First-principles data

RPBE on r2SCAN geometries gives vacancy-mediated In diffusion in B2 Zr1 [P6/mmm, hexagonal] (replacing zirconium, with a zirconium-site vacancy as its partner) (remark: the same calculation in r2SCAN missed its lab check; may not be converged with the cell's size) a diffusion activation energy at constant vacancy concentration of 4.93 eV.
RPBE on r2SCAN geometries predicts that vacancy-mediated Ti diffusion in Al1 Os1 [Pm-3m, cubic] (replacing aluminum, with an aluminum-site vacancy as its partner) (remark: the same calculation in r2SCAN missed its lab check) has a diffusion activation energy at constant vacancy concentration of 4.11 eV.
optB86b-vdW on r2SCAN geometries predicts that vacancy-mediated Zr diffusion in Ni3 Si1 [Pm-3m, cubic] (replacing nickel, with a nickel-site vacancy as its partner) (remark: the same calculation in r2SCAN missed its lab check) has a diffusion activation energy at constant vacancy concentration of 0.56 eV.
DFT (r2SCAN) gives vacancy-mediated Rh diffusion in Al1 C1 V2 [P6<sub>3</sub>/mmc, hexagonal] (replacing aluminum, with an aluminum-site vacancy as its partner) (remark: this method missed its lab check) a diffusion activation energy at constant vacancy concentration of 1.07 eV.
RPBE on r2SCAN geometries gives vacancy-mediated Zr diffusion in Ni2 Si1 [Pnma, orthorhombic] (Ni sublattice, paired with V_Ni, lattice parameters b < a < c) (remark: the same calculation in r2SCAN missed its lab check; an upper bound) a diffusion activation energy at constant vacancy concentration of 1.26 eV.
PBEsol on r2SCAN geometries predicts that La migration by the vacancy mechanism in Mo3Al [Pm-3n] (on Mo's site, paired with a vacancy of Mo) (remark: the same calculation in r2SCAN missed its lab check) has a diffusion activation energy at constant vacancy concentration of 2.36 eV.
PBEsol on r2SCAN geometries predicts that Ga migration by the vacancy mechanism in NbAl3 [I4/mmm] (on Al's site, paired with a vacancy of Al) (remark: the same calculation in r2SCAN missed its lab check) has a diffusion activation energy at constant vacancy concentration of 0.94 eV.
PBEsol on r2SCAN geometries predicts that vacancy-mediated Na diffusion in Ru1 Si1 [Pm-3m, cubic] (replacing silicon, with a silicon-site vacancy as its partner) (remark: the same calculation in r2SCAN missed its lab check; may not be converged with the cell's size) has a diffusion activation energy at constant vacancy concentration of 2.64 eV.
PBEsol on r2SCAN geometries predicts that vacancy-mediated Zn diffusion in N2 Ta1 Ti1 [I4<sub>1</sub>/amd, tetragonal] (alloy with ordered site occupancy, diffusing atom at a N lattice site, forming a pair with a missing N atom) (remark: the same calculation in r2SCAN missed its lab check) has a diffusion activation energy at constant vacancy concentration of 1.96 eV.
optB86b-vdW on r2SCAN geometries gives Na migration by the vacancy mechanism in MoP [P-6m2] (on Mo's site, paired with a vacancy of Mo) (remark: the same calculation in r2SCAN missed its lab check; a structure wasn't relaxed in its final electronic state) a diffusion activation energy at constant vacancy concentration of 3.68 eV.
PBEsol on r2SCAN geometries predicts that vacancy-mediated Cd diffusion in Al1 Ru1 [Pm-3m, cubic] (replacing aluminum, with an aluminum-site vacancy as its partner) (remark: the same calculation in r2SCAN missed its lab check; a structure wasn't relaxed in its final electronic state; an upper bound; the vacancy wasn't relaxed in its final electronic state) has a diffusion activation energy at constant vacancy concentration of 3.04 eV.
RPBE on r2SCAN geometries predicts that vacancy-mediated Sb diffusion in N1 Ta1 [P-6m2, hexagonal] (replacing tantalum, with a tantalum-site vacancy as its partner) (remark: the same calculation in r2SCAN missed its lab check) has a diffusion activation energy at constant vacancy concentration of 3.08 eV.